First-principles data

DFT-r2SCAN predicts that the (110) surface of Heusler MnNi2Sn [Fm-3m] (6.3 Å film) has a workfunction of 4.6 eV.

DFT-PBEsol predicts that an α-ThSi2(110) slab (d_slab = 7.2 Å) has a workfunction of 3.8 eV.